## BaSrZr2O6 in Fm-3m
rigid-ion Morse (force field) results
remark: doubtful: the cell and its end members may not have kept one structure
alloy formation enthalpy from the Pm-3m parent compounds BaZrO3 and SrZrO3: 1.504 meV per atom